formula; system; functional; remark; d_min(Si–Ge) [Å]; d_max(Si–Ge) [Å]; distance from surface Si to the bonded Ti atom of the adsorbate [Å]
Si0.5Ge0.5(100)-(2×1) with the dangling bond of every dimer atom saturated by one H; "surface Si atom (bonded to 3 Ge, and to Ti of the adsorbate; level with the adsorbate-free surface's top heavy atom) beside the adsorbed product of the step Si-H* + TiCl4 → Si-TiCl3* + HCl, θ = 0.82 nm⁻²"; r²SCAN+rVV10; "one random arrangement of the alloy; the product may have lower forms"; 2.40; 2.46; 2.52